First-principles data

| Formula | Symmetry | Case | Method | Remark | Result |
|---|---|---|---|---|---|
| Ta2N | P-31m | Li substituting for Ta, 1 in 18 | HSE06 | - | average DOS within approximately ±0.4 eV of the Fermi level 0.240 states/eV per atom |
| Hf4ZrC2N3 | I4mm | neutral C-on-N antisite (site 3 of 3), 50-atom cell | HSE06 | - | average DOS within approximately ±0.4 eV of the Fermi level 0.203 states/eV per atom |
| HfTaAl4 | F-43m | - | MS0 | - | average DOS within approximately ±0.4 eV of the Fermi level 0.446 states/eV per atom |
| Zr2Al2Si2C5 | R-3m | Ga substituting for Al, 25% Ga | r²SCAN | - | average DOS within approximately ±0.4 eV of the Fermi level 0.127 states/eV per atom |
| alpha-MoB2 | P6/mmm | - | HSE06 | - | average DOS within approximately ±0.4 eV of the Fermi level 0.395 states/eV per atom |
| Lu6RuO12 | R-3 | neutral F interstitial, 38-atom cell | GGA-PBEsol | - | average DOS within approximately ±0.4 eV of the Fermi level 0.265 states/eV per atom; DOS spin polarization near EF 63.52 %; net spin magnetisation per cell 5 Bohr magnetons; maximum site-projected spin moment 1.504 Bohr magnetons |
| LaPtGe3 | I4mm | - | HSE06 | - | average DOS within approximately ±0.4 eV of the Fermi level 0.226 states/eV per atom |
| tetragonal Al₂InSc₅ | I4/mcm | neutral Va_{Sc} defect (12-fold site), 32-atom cell | GGA-PBEsol | - | average DOS within approximately ±0.4 eV of the Fermi level 1.121 states/eV per atom |
| hexagonal AgScZn₄ | P6₃mc | - | r2SCAN-L | - | average DOS within approximately ±0.4 eV of the Fermi level 0.509 states/eV per atom |
| WP2 | Cmc21 | Ag substituting for W, 8.33% Ag | r²SCAN | doubtful: the average over energy may be far from the value at the Fermi level itself, and can even change the other way | average DOS within approximately ±0.4 eV of the Fermi level 0.210 states/eV per atom |
| tetragonal BCoMg | P4/nmm | neutral Va_{Co} defect, 24-atom cell | GGA-PBEsol | - | average DOS within approximately ±0.4 eV of the Fermi level 0.321 states/eV per atom |
| rhombohedral C₃OSc₈Se₃ | R-3m | - | HSE06 | - | average DOS within approximately ±0.4 eV of the Fermi level 0.293 states/eV per atom |
| rhombohedral BiCuSr | R3m | - | LDA | - | average DOS within approximately ±0.4 eV of the Fermi level 0.212 states/eV per atom |
| orthorhombic Au₃Ba₂Cu | Fmmm | neutral Va_{Cu} defect, 36-atom cell | r²SCAN | - | average DOS within approximately ±0.4 eV of the Fermi level 0.371 states/eV per atom |
| trigonal Al₃Co | P-3m1 | neutral Va_{Al} defect (12-fold site), 36-atom cell | r2SCAN+rVV10 | - | average DOS within approximately ±0.4 eV of the Fermi level 0.494 states/eV per atom; DOS spin polarization near EF -27.59 %; maximum site-projected spin moment 1.080 Bohr magnetons |
| monoclinic In₃Pd₇ | C2/m | neutral Pd_{In} defect (next to 12 Pd), 30-atom cell | HISS | - | average DOS within approximately ±0.4 eV of the Fermi level 0.252 states/eV per atom |
| tetragonal Al₆Ni₃PtRu₂ | P4/mmm | - | LDA (VWN) | - | average DOS within approximately ±0.4 eV of the Fermi level 0.387 states/eV per atom |
| Ni2Ge | P-62m | neutral Ge-on-Ni antisite (13-fold site), 27-atom cell | HSE06 | - | average DOS within approximately ±0.4 eV of the Fermi level 0.200 states/eV per atom |
| TaNi | P4/nmm | Mo substituting for Ta, 1 in 16 | optB88-vdW | - | average DOS within approximately ±0.4 eV of the Fermi level 0.609 states/eV per atom |
| rhombohedral AuPd₈Sn₆ | R-3 | - | HSE06 | - | average DOS within approximately ±0.4 eV of the Fermi level 0.326 states/eV per atom |
| MgSc2Ru4Al | P4/mmm | Ge substituting for Al, 1 in 4 | AM05 | - | average DOS within approximately ±0.4 eV of the Fermi level 1.003 states/eV per atom |
| rhombohedral ordered Ta₀.₇₅Nb₀.₂₅C | R-3m | - | r2SCAN+SOC | - | average DOS within approximately ±0.4 eV of the Fermi level 0.313 states/eV per atom |
| ZrS | P4/nmm | Cr substituting for Zr, 1 in 16 | HSE06 | - | average DOS within approximately ±0.4 eV of the Fermi level 0.437 states/eV per atom; DOS spin polarization near EF -1.19 %; net spin magnetisation per cell 3.549 Bohr magnetons; maximum site-projected spin moment 3.935 Bohr magnetons |
| PdIn | Pm-3m | Rh substituting for In, 25% Rh | HSE06 | - | average DOS within approximately ±0.4 eV of the Fermi level 0.480 states/eV per atom |
| orthorhombic MgRh₂Si | Cmcm | neutral Va_{Rh} defect, 24-atom cell | TM | - | average DOS within approximately ±0.4 eV of the Fermi level 0.501 states/eV per atom |
| trigonal C₃Ge₄Si₅ | P3m1 | neutral Ge_{C} defect (site 2 of 3), 36-atom cell | GGA-PBEsol | - | average DOS within approximately ±0.4 eV of the Fermi level 0.196 states/eV per atom |
| tetragonal BaPdSi₂Sn | I4mm | - | GGA-PBEsol | - | average DOS within approximately ±0.4 eV of the Fermi level 0.339 states/eV per atom |
| tetragonal CuMg₃Sc₄ | P4/mmm | neutral Mg_{Sc} defect (13-fold site), 32-atom cell | HSEsol | - | average DOS within approximately ±0.4 eV of the Fermi level 0.646 states/eV per atom |
| ZrVO4 | P2/c | neutral H interstitial, 24-atom cell | GGA-PBEsol | - | average DOS within approximately ±0.4 eV of the Fermi level 0.365 states/eV per atom; DOS spin polarization near EF 98.63 %; net spin magnetisation per cell 5 Bohr magnetons; maximum site-projected spin moment 1.112 Bohr magnetons |
| cubic CoGeSn | F-43m | - | r2SCAN+SOC | - | average DOS within approximately ±0.4 eV of the Fermi level 0.561 states/eV per atom |
| monoclinic GeLa₆Se₅ | C2/m | - | SOGGA | - | average DOS within approximately ±0.4 eV of the Fermi level 0.515 states/eV per atom |
| orthorhombic CGe₂Si₅ | Amm2 | neutral Oᵢ defect, 32-atom cell | GFN1-xTB (tight binding) | - | average DOS within approximately ±0.4 eV of the Fermi level 0.127 states/eV per atom |